DFT results

Q: What does PBE0-D3(BJ) on r2SCAN+rVV10 geometries give for the reaction Zn-O + HCl → Zn-Cl + H-O of one molecule with one Zn-O bond in InGaZnO4 glass (single 2.05 Å bond chosen for low E_TS, 4 O around the attacked Zn, 2 Ga and 2 Zn around the leaving O, whose other bonds make 99°, 113° and 126° with this one) (remark: a learned potential made the glass; the molecule falls apart with no barrier)?
A: The theoretical gap of the cell at Γ (in the product) is 3.29 eV.

Q: What does PBE0-D3(BJ) on r2SCAN+rVV10 geometries give for the reaction Si-OH + CH3OH → Si-OCH3 + H2O of one molecule with one Si-OH bond in amorphous SiO2 with one OH group to six Si (modelled as Si36O75H6) (at one 1.62 Å bond picked for a low product, with the attacked Si bonded to 4 O, and the leaving O to 1 H and 1 Si at an angle of 115° to the bond) (remark: the glass is a bond-switching model)?
A: The theoretical gap of the cell at Γ (before the molecule comes) is 8.32 eV, the theoretical gap of the cell at Γ (with the molecule beside it, before it reacts) is 7.54 eV, the theoretical gap of the cell at Γ (at the transition state) is 7.09 eV and the theoretical gap of the cell at Γ (in the product) is 7.68 eV.

Task: estimate the PBE0-D3(BJ) on r2SCAN+rVV10 geometries result for the reaction Si-N + H2 → Si-H + H-N of one molecule with one Si-N bond in Si4O5N2 glass (one representative 1.74 Å bond, attacked Si coordinated by 2 O and 2 N, leaving N by 3 Si at 115° and 126° to that bond) (remark: a learned potential made the glass; the highest of 3 saddles).
Answer: theoretical gap of the cell at Γ (at the transition state) 5.66 eV

Q: What does PBE0-D3(BJ) on r2SCAN+rVV10 geometries give for the reaction Hf-O + CH3OH → Hf-OCH3 + H-O of one molecule with one Hf-O bond in HfSiO4 glass (at one Hf–O–Hf linkage of 149°, 1.87 Å breaking bond selected for a low-energy final state, target Hf bonded to 6 O, leaving O to 2 Hf) (remark: a learned potential made the glass)?
A: The theoretical gap of the cell at Γ (before the molecule comes) is 6.71 eV and the theoretical gap of the cell at Γ (with the molecule beside it, before it reacts) is 6.56 eV.

Task: estimate the PBE0-D3(BJ) on r2SCAN+rVV10 geometries result for the reaction Sc-O + HF → Sc-F + H-O of one molecule with one Sc-O bond in Sc2O3 glass (one scissile bond of 2.18 Å picked for a low-energy TS, attacked Sc centre bearing 7 O, departing O bearing 4 Sc at 98°, 104° and 143° to the scissile bond) (remark: a learned potential made the glass; the molecule falls apart with no barrier; the attacked bond doesn't fully break).
Answer: theoretical gap of the cell at Γ (in the product) 5.95 eV

Q: What does PBE0-D3(BJ) on r2SCAN+rVV10 geometries give for the reaction Si-CH3 + CH3OH → Si-OCH3 + CH4 of one molecule with one Si-CH3 bond in amorphous hydrogenated silicon carbide (a-SiC:H) containing 42 at.% hydrogen (Si40C44H60 model) (one representative site: d(Si–C) = 1.86 Å, attacked Si neighbors 4 C, leaving C neighbors 3 H + 1 Si, ∠Si–C–X = 107°, 113°, 114° from this bond) (remark: the glass is a bond-switching model)?
A: The theoretical gap of the cell at Γ (before the molecule comes) is 4.35 eV, the theoretical gap of the cell at Γ (with the molecule beside it, before it reacts) is 4.32 eV, the theoretical gap of the cell at Γ (at the transition state) is 4.35 eV and the theoretical gap of the cell at Γ (in the product) is 4.37 eV.

Task: estimate the PBE0-D3(BJ) on r2SCAN+rVV10 geometries result for the reaction S-S + CH3OH → S-OCH3 + H-S of one molecule with one S-S bond in amorphous GeS2 (at one 2.05 Å bond picked as typical, with the attacked S bonded to 1 S and 1 Ge, and the leaving S to 1 S and 1 Ge at an angle of 101° to the bond) (remark: a learned potential made the glass; the highest of 2 saddles).
Answer: theoretical gap of the cell at Γ (at the transition state) 2.71 eV

Task: estimate the PBE0-D3(BJ) on r2SCAN+rVV10 geometries result for the reaction Si-Si + CH3OH → Si-OCH3 + H-Si of one molecule with one Si-Si bond in H12Si108 model of a-Si:H with 10% H (at one 2.45 Å bond picked for a low transition state, with the attacked Si bonded to 1 H and 3 Si, and the leaving Si to 4 Si at angles of 109°, 119° and 122° to the bond) (remark: a learned potential made the glass).
Answer: theoretical gap of the cell at Γ (before the molecule comes) 2.33 eV, theoretical gap of the cell at Γ (with the molecule beside it, before it reacts) 2.33 eV, theoretical gap of the cell at Γ (at the transition state) 2.17 eV and theoretical gap of the cell at Γ (in the product) 2.35 eV

Q: What does r2SCAN+rVV10 give for the reaction Ca-O + NH3 → Ca-NH2 + H-O of one molecule with one Ca-O bond in amorphous CaMgSi2O6 (at one 2.41 Å bond picked as typical, with the attacked Ca bonded to 7 O, and the leaving O to 1 Si and 3 Ca at angles of 98°, 101° and 161° to the bond) (remark: a learned potential made the glass)?
A: The theoretical gap of the cell at Γ (before the molecule comes) is 4.73 eV and the theoretical gap of the cell at Γ (with the molecule beside it, before it reacts) is 4.71 eV.

Q: What does PBE0-D3(BJ) on r2SCAN+rVV10 geometries give for the reaction Ge-Se + H2S → Ge-SH + H-Se of one molecule with one Ge-Se bond in amorphous GeSe2 (at one 2.38 Å bond picked for a low product, with the attacked Ge bonded to 4 Se, and the leaving Se to 2 Ge at an angle of 81° to the bond) (remark: a learned potential made the glass)?
A: The theoretical gap of the cell at Γ (before the molecule comes) is 2.25 eV, the theoretical gap of the cell at Γ (with the molecule beside it, before it reacts) is 2.24 eV, the theoretical gap of the cell at Γ (at the transition state) is 2.23 eV and the theoretical gap of the cell at Γ (in the product) is 2.22 eV.

Q: What does PBE0-D3(BJ) on r2SCAN+rVV10 geometries give for the reaction Zr-O + HBr → Zr-Br + H-O of one molecule with one Zr-O bond in amorphous ZrO2 (at one 2.01 Å bond picked for a low product, with the attacked Zr bonded to 7 O, and the leaving O to 2 Zr at an angle of 146° to the bond) (remark: a learned potential made the glass; the molecule falls apart with no barrier; the attacked bond doesn't fully break)?
A: The theoretical gap of the cell at Γ (in the product) is 5.76 eV.

Task: estimate the PBE0-D3(BJ) on r2SCAN+rVV10 geometries result for the reaction Zn-O + HF → Zn-F + H-O of one molecule with one Zn-O bond in Zn2SiO4 glass (one typical site with d(Zn–O) = 1.95 Å, CN(attacked Zn) = 4 O, CN(leaving O) = 1 Si + 2 Zn, angles at O = 109° and 135° to this bond) (remark: a learned potential made the glass).
Answer: theoretical gap of the cell at Γ (before the molecule comes) 4.85 eV and theoretical gap of the cell at Γ (with the molecule beside it, before it reacts) 4.81 eV

Task: estimate the r2SCAN+rVV10 result for the reaction Si-N + HCl → Si-Cl + H-N of one molecule with one Si-N bond in Hf2Si2O5N2 glass (at one Si–N bond (1.7 Å) chosen for its low-lying transition state, where the attacked Si has 3 O and 1 N neighbors and the leaving N has 2 Si and 2 Hf, at 88°, 121° and 142° to the bond) (remark: a learned potential made the glass).
Answer: theoretical gap of the cell at Γ (before the molecule comes) 3.23 eV and theoretical gap of the cell at Γ (with the molecule beside it, before it reacts) 3.25 eV

Q: What does PBE0-D3(BJ) on r2SCAN+rVV10 geometries give for the reaction Sn-O + NH3 → Sn-NH2 + H-O of one molecule with one Sn-O bond in amorphous ZnSnO3 (at one 2.06 Å bond picked as typical, with the attacked Sn bonded to 6 O, and the leaving O to 2 Zn and 2 Sn at angles of 91°, 98° and 104° to the bond) (remark: a learned potential made the glass)?
A: The theoretical gap of the cell at Γ (before the molecule comes) is 3.13 eV and the theoretical gap of the cell at Γ (with the molecule beside it, before it reacts) is 3.19 eV.

Q: What does PBE0-D3(BJ) on r2SCAN+rVV10 geometries give for the reaction P-O + HCl → P-Cl + H-O of one molecule with one P-O bond in amorphous Si28B6P4O75 (BPSG, 3 B : 2 P : 14 Si) (for one 1.56 Å bond taken as typical, with O (linking 1 P and 1 Si at 147°) displaced from the attacked P (4-fold coordinated by O)) (remark: the glass is a bond-switching model)?
A: The theoretical gap of the cell at Γ (before the molecule comes) is 7.63 eV, the theoretical gap of the cell at Γ (with the molecule beside it, before it reacts) is 7.57 eV, the theoretical gap of the cell at Γ (at the transition state) is 5.99 eV and the theoretical gap of the cell at Γ (in the product) is 7.67 eV.

Q: What does PBE0-D3(BJ) on r2SCAN+rVV10 geometries give for the reaction Al-O + HCl → Al-Cl + H-O of one molecule with one Al-O bond in Zr2Al2O7 glass (for one 1.74 Å Al–O bond chosen for a low-energy transition state, attacked Al bonded to 4 O, leaving O bonded to 2 Al and 1 Zr at 115° and 129° to that bond) (remark: a learned potential made the glass; the molecule splits at another bond first; the attacked bond doesn't fully break)?
A: The theoretical gap of the cell at Γ (in the product) is 5.80 eV.

Q: What does r2SCAN+rVV10 give for the reaction In-O + HCl → In-Cl + H-O of one molecule with one In-O bond in In2O3 glass (for a single typical 2.24 Å bond, target In 6-fold coordinated by O, leaving O 4-fold by In at 90°, 110° and 167° to the bond) (remark: a learned potential made the glass; the molecule falls apart with no barrier)?
A: The theoretical gap of the cell at Γ (in the product) is 1.23 eV.

Task: estimate the r2SCAN+rVV10 result for the reaction La-O + CH3OH → La-OCH3 + H-O of one molecule with one La-O bond in amorphous La2O3 (at one 2.37 Å bond picked for a low transition state, with the attacked La bonded to 5 O, and the leaving O to 4 La at angles of 103°, 112° and 139° to the bond) (remark: a learned potential made the glass).
Answer: theoretical gap of the cell at Γ (before the molecule comes) 3.56 eV

Task: estimate the PBE0-D3(BJ) on r2SCAN+rVV10 geometries result for the reaction B-C + HBr → B-Br + H-C of one molecule with one B-C bond in SiBCN glass (H atomic fraction 8%, model stoichiometry Si28B24N54C8H10) (single representative site, B-C length 1.55 Å, attacked B coordination 2 N + 1 C, leaving C coordination 2 B + 2 Si, angles at C of 99, 111 and 118 deg to the bond) (remark: the glass is a bond-switching model; this glass's gap and easiest reactions may be those of defects; the molecule splits at another bond first).
Answer: theoretical gap of the cell at Γ (in the product) 4.33 eV

Q: What does PBE0-D3(BJ) on r2SCAN+rVV10 geometries give for the reaction Hf-O + H2 → Hf-H + H-O of one molecule with one Hf-O bond in La2Hf2O7 glass (at one 2.15 Å bond picked for a low transition state and for a low product, with the attacked Hf bonded to 6 O, and the leaving O to 2 Hf and 2 La at angles of 90°, 123° and 126° to the bond) (remark: a learned potential made the glass)?
A: The theoretical gap of the cell at Γ (before the molecule comes) is 5.87 eV, the theoretical gap of the cell at Γ (with the molecule beside it, before it reacts) is 5.89 eV, the theoretical gap of the cell at Γ (at the transition state) is 5.90 eV and the theoretical gap of the cell at Γ (in the product) is 5.90 eV.

Task: estimate the PBE0-D3(BJ) on r2SCAN+rVV10 geometries result for the reaction As-Se + HCl → As-Cl + H-Se of one molecule with one As-Se bond in As2Se3 glass (one typical bond, r = 2.42 Å, θ(As–Se–As) = 100°, nearest neighbors of attacked As: 3 Se, of leaving Se: 2 As) (remark: a learned potential made the glass).
Answer: theoretical gap of the cell at Γ (before the molecule comes) 2.72 eV, theoretical gap of the cell at Γ (with the molecule beside it, before it reacts) 2.66 eV and theoretical gap of the cell at Γ (in the product) 2.65 eV

Task: estimate the PBE0-D3(BJ) on r2SCAN+rVV10 geometries result for the reaction C=C + HCl → C(Cl)-CH of one molecule with one C=C bond in hydrogenated amorphous carbon (a-C:H) with 36% H (modelled as C96H54) (at one 1.36 Å bond picked as typical, with the attacked C bonded to 3 C, and the double bond's other C to 3 C at angles of 117° and 117° to the bond) (remark: the glass is a bond-switching model; a higher saddle may lie on the way).
Answer: theoretical gap of the cell at Γ (at the transition state) 2.02 eV

Task: estimate the PBE0-D3(BJ) on r2SCAN+rVV10 geometries result for the reaction Ge-Se + NH3 → Ge-NH2 + H-Se of one molecule with one Ge-Se bond in GeSe glass (local geometry of one site selected for a low transition state: Ge–Se 2.5 Å, Ge–Se–Ge 93°, 2 Se nearest neighbours at the attacked Ge, 2 Ge at the leaving Se) (remark: a learned potential made the glass; the attacked bond doesn't fully break).
Answer: theoretical gap of the cell at Γ (at the transition state) 1.83 eV and theoretical gap of the cell at Γ (in the product) 1.83 eV

Q: What does r2SCAN+rVV10 give for the reaction Hf-O + HCl → Hf-Cl + H-O of one molecule with one Hf-O bond in HfAl2O5 glass (one typical site with d(Hf–O) = 2.11 Å, CN(attacked Hf) = 7 O, CN(leaving O) = 2 Al + 1 Hf, angles at O = 100° and 101° to this bond) (remark: a learned potential made the glass)?
A: The theoretical gap of the cell at Γ (before the molecule comes) is 4.63 eV.

Q: What does PBE0-D3(BJ) on r2SCAN+rVV10 geometries give for the reaction Y-O + HCl → Y-Cl + H-O of one molecule with one Y-O bond in amorphous Y2O3 (at one 2.19 Å bond picked for a low transition state, with the attacked Y bonded to 6 O, and the leaving O to 3 Y at angles of 113° and 124° to the bond) (remark: a learned potential made the glass; the molecule falls apart with no barrier; the attacked bond doesn't fully break)?
A: The theoretical gap of the cell at Γ (in the product) is 5.94 eV.

Task: estimate the PBE0-D3(BJ) on r2SCAN+rVV10 geometries result for the reaction Si-N + HBr → Si-Br + H-N of one molecule with one Si-N bond in SiOCN glass (H atomic fraction 11%, model stoichiometry Si40O40N18C10H14) (at a representative 1.78 Å Si–N bond, attacked Si coordinated by 1 O, 2 N and 1 C, leaving N by 3 Si at 109° and 126° to the bond) (remark: the glass is a bond-switching model; the attacked bond doesn't fully break).
Answer: theoretical gap of the cell at Γ (at the transition state) 5.57 eV and theoretical gap of the cell at Γ (in the product) 5.44 eV

Q: What does r2SCAN+rVV10 give for the reaction Mg-O + NH3 → Mg-NH2 + H-O of one molecule with one Mg-O bond in MgSiO3 glass (one representative site: d(Mg–O) = 2.09 Å, attacked Mg neighbors 5 O, leaving O neighbors 1 Si + 3 Mg, ∠Mg–O–X = 91°, 95°, 104° from this bond) (remark: a learned potential made the glass)?
A: The theoretical gap of the cell at Γ (before the molecule comes) is 4.24 eV, the theoretical gap of the cell at Γ (with the molecule beside it, before it reacts) is 3.98 eV and the theoretical gap of the cell at Γ (in the product) is 3.99 eV.

Task: estimate the PBE0-D3(BJ) on r2SCAN+rVV10 geometries result for the reaction W-O + H2O → W-OH + H-O of one molecule with one W-O bond in WO3 glass (at one W–O–W linkage of 122°, 1.84 Å breaking bond selected for a low-energy final state, target W bonded to 4 O, leaving O to 2 W) (remark: a learned potential made the glass; its cells are open ones, with large voids).
Answer: theoretical gap of the cell at Γ (before the molecule comes) 4.51 eV, theoretical gap of the cell at Γ (with the molecule beside it, before it reacts) 4.52 eV, theoretical gap of the cell at Γ (at the transition state) 4.50 eV and theoretical gap of the cell at Γ (in the product) 4.62 eV

Q: What does PBE0-D3(BJ) on r2SCAN+rVV10 geometries give for the reaction B-N + HBr → B-Br + H-N of one molecule with one B-N bond in amorphous sp²-bonded BN (at one 1.46 Å bond picked as typical, with the attacked B bonded to 3 N, and the leaving N to 3 B at angles of 121° and 129° to the bond) (remark: the glass is a bond-switching model; the molecule splits at another bond first; the attacked bond doesn't fully break)?
A: The theoretical gap of the cell at Γ (in the product) is 4.14 eV.

Task: estimate the PBE0-D3(BJ) on r2SCAN+rVV10 geometries result for the reaction Si-O + HCl → Si-Cl + H-O of one molecule with one Si-O bond in amorphous La2Si2O7 (at one 1.6 Å bond picked for a low transition state, with the attacked Si bonded to 4 O, and the leaving O to 1 Si and 2 La at angles of 95° and 116° to the bond) (remark: a learned potential made the glass).
Answer: theoretical gap of the cell at Γ (before the molecule comes) 6.96 eV

Q: What does PBE0-D3(BJ) on r2SCAN+rVV10 geometries give for the reaction Si-H + NH3 → Si-NH2 + H2 of one molecule with one Si-H bond in Si-rich a-SiN:H with 13 at.% H (Si52N56H16 model) (at one 1.49 Å bond picked for a low product, with the attacked Si bonded to 1 H, 2 N and 1 Si, and the leaving H to 1 Si) (remark: the glass is a bond-switching model)?
A: The theoretical gap of the cell at Γ (before the molecule comes) is 4.08 eV, the theoretical gap of the cell at Γ (with the molecule beside it, before it reacts) is 4.13 eV, the theoretical gap of the cell at Γ (at the transition state) is 4.12 eV and the theoretical gap of the cell at Γ (in the product) is 4.08 eV.

Q: What does PBE0-D3(BJ) on r2SCAN+rVV10 geometries give for the reaction Si-O + H2 → Si-H + H-O of one molecule with one Si-O bond in amorphous ZrSiO4 (at one 1.64 Å bond picked as typical, with the attacked Si bonded to 4 O, and the leaving O to 2 Si at an angle of 120° to the bond) (remark: a learned potential made the glass; the highest of 2 saddles)?
A: The theoretical gap of the cell at Γ (at the transition state) is 5.23 eV.